compound & case & functional & remark & log10 of the rate per molecule in s⁻¹ under 100 Pa of the co-reactant (200 °C) & log10 of the rate per molecule in s⁻¹ under 100 Pa of the co-reactant (300 °C) & log10 of the rate per molecule in s⁻¹ under 100 Pa of the co-reactant (400 °C) \\
\hline
the gas-phase reaction Sn(OEt)4 + H2O → Sn(OH)(OEt)3 + EtOH & - & transition-state theory on r2SCAN-D4//PBE0-D3(BJ) & not checked against measurements; the saddle lies below the separated products; the reactants first form a complex; the barrier from the reactants' complex may be much higher & 4.4 & 4.0 & 3.7 \\
gas-phase reaction SiH2(NMe2)2 + NH3 → SiH(NH2)(NMe2)2 + H2 & - & transition-state theory on PBE0-D3(BJ) & not checked against measurements; the barrier from the reactants' complex may be much higher & -12.7 & -10.1 & -8.4 \\
gas-phase reaction GaMe3 + NH3 → GaMe2(NH2) + CH4 & - & transition-state theory on ωB97M(2)//PBE0-D3(BJ) & not checked against measurements; the barrier from the reactants' complex may be much higher & -5.9 & -4.4 & -3.3 \\
the gas-phase reaction SiMe(OMe)3 + NH3 → Si(NH2)(OMe)3 + CH4 & - & transition-state theory on r2SCAN-D4//PBE0-D3(BJ) & not checked against measurements; the barrier from the reactants' complex may be much higher & -20.1 & -16.2 & -13.5 \\
the gas-phase reaction PH2(tBu) + H2O → PH2(OH) + isobutane & - & transition-state theory on r2SCAN-D4//PBE0-D3(BJ) & not checked against measurements; the barrier from the reactants' complex may be much higher & -28.0 & -22.6 & -18.9 \\
the gas-phase reaction Mg(dmap)2 + H2O → Mg(OH)(dmap) + Hdmap & dmap: 1-dimethylamino-2-propoxo & transition-state theory on PBE0-D3(BJ) & not checked against measurements; the saddle lies below the separated products; the reactants first form a complex; the barrier from the reactants' complex may be much higher & 2.3 & 3.7 & 4.7 \\
gas-phase reaction BiPh3 + HF → BiPh2F + C6H6 & - & transition-state theory on PBE0-D3(BJ) & not checked against measurements; the barrier from the reactants' complex may be much higher & -4.6 & -3.3 & -2.4 \\
gas-phase reaction MgMe2 + H2O → MgMe(OH) + CH4 & - & transition-state theory on CCSD(T)//PBE0-D3(BJ) & not checked against measurements; the reactants first form a complex; the barrier from the reactants' complex may be much higher & 7.0 & 6.4 & 6.1 \\
gas-phase reaction B(NEtMe)3 + NH3 → B(NH2)(NEtMe)2 + HNEtMe & - & transition-state theory on CCSD(T)//PBE0-D3(BJ) & not checked against measurements; the barrier from the reactants' complex may be much higher & -11.4 & -9.0 & -7.3 \\
the gas-phase reaction BCl3 + H2S → BCl2(SH) + HCl & - & transition-state theory on ωB97M-V//PBE0-D3(BJ) & not checked against measurements; the barrier from the reactants' complex may be much higher & -7.2 & -5.4 & -4.1 \\
the gas-phase reaction ZrBr4 + H2O → ZrBr3(OH) + HBr & - & transition-state theory on r2SCAN-D4//PBE0-D3(BJ) & not checked against measurements; the saddle lies below the separated products; the barrier from the reactants' complex may be much higher & 1.7 & 2.1 & 2.3 \\
the gas-phase reaction Zr(MeCp)2Me(OMe) + NH3 → Zr(MeCp)2Me(NH2) + MeOH & - & transition-state theory on ωB97M-V & not checked against measurements; the saddle lies below the separated products; the barrier from the reactants' complex may be much higher & -6.2 & -4.9 & -4.0 \\
gas-phase reaction TiCp(NMe2)3 + NH3 → Ti(NH2)(NMe2)3 + CpH & - & transition-state theory on ωB97M-V//PBE0-D3(BJ) & not checked against measurements; the barrier from the reactants' complex may be much higher & -11.1 & -8.7 & -7.0 \\
the gas-phase reaction BBr3 + H2O → BBr2(OH) + HBr & - & transition-state theory on ωB97M-V//PBE0-D3(BJ) & not checked against measurements; the barrier from the reactants' complex may be much higher & -0.3 & 0.2 & 0.7 \\
the gas-phase reaction Rh(C5Me5)(cod) + NH3 → Rh(NH2)(cod) + C5Me5H & cod: 1,5-cyclooctadiene & transition-state theory on ωB97M(2)//PBE0-D3(BJ) & not checked against measurements; the saddle lies below the separated products; the barrier from the reactants' complex may be much higher & -20.8 & -16.9 & -14.2 \\
gas-phase reaction Te(SiMe3)2 + H2O → Te(SiMe3)(OH) + SiHMe3 & - & transition-state theory on ωB97M(2)//PBE0-D3(BJ) & not checked against measurements; the barrier from the reactants' complex may be much higher & -31.7 & -25.6 & -21.4 \\
the gas-phase reaction Al(acac)3 + HF → AlF(acac)2 + Hacac & acac: acetylacetonato & transition-state theory on r2SCAN-D4//PBE0-D3(BJ) & not checked against measurements; the barrier from the reactants' complex may be much higher & -8.2 & -6.2 & -4.8 \\
the gas-phase reaction SiMe2Cl2 + H2O → SiMeCl2(OH) + CH4 & - & transition-state theory on CCSD(T)//PBE0-D3(BJ) & not checked against measurements; the barrier from the reactants' complex may be much higher & -19.6 & -15.8 & -13.1 \\
the gas-phase reaction ZnH2 + NH3 → ZnH(NH2) + H2 & - & transition-state theory on ωB97M(2)//PBE0-D3(BJ) & not checked against measurements; the barrier from the reactants' complex may be much higher & -7.3 & -5.2 & -3.7 \\
gas-phase reaction PCl3 + HF → PFCl2 + HCl & - & transition-state theory on ωB97M-V//PBE0-D3(BJ) & not checked against measurements; the barrier from the reactants' complex may be much higher & -12.1 & -9.4 & -7.4 \\
gas-phase reaction MoI3 + SiH4 → MoHI2 + SiH3I & - & transition-state theory on PBE0-D3(BJ) & not checked against measurements; the saddle lies below the separated products; oxidative addition wasn't searched & -0.9 & -0.2 & 0.3 \\
gas-phase reaction SnMe4 + H2O → SnMe3(OH) + CH4 & - & transition-state theory on ωB97M(2)//PBE0-D3(BJ) & not checked against measurements; the barrier from the reactants' complex may be much higher & -12.9 & -10.0 & -7.9 \\
the gas-phase reaction In(NEt2)3 + NH3 → In(NH2)(NEt2)2 + HNEt2 & - & transition-state theory on r2SCAN-D4//PBE0-D3(BJ) & not checked against measurements; the saddle lies below the separated products; the reactants first form a complex; the barrier from the reactants' complex may be much higher & 5.0 & 4.4 & 4.0 \\
gas-phase reaction V(OtBu)4 + NH3 → V(NH2)(OtBu)3 + tBuOH & - & transition-state theory on r2SCAN-D4//PBE0-D3(BJ) & not checked against measurements; the barrier from the reactants' complex may be much higher & -6.6 & -5.0 & -3.8 \\